Computed values

DFT-PBEsol run on ordered Ge0.25Si0.75O2 (P312), P312 order with 50% unlike pairs finished: energy relative to the P3 ordering = 0.071 meV atom⁻¹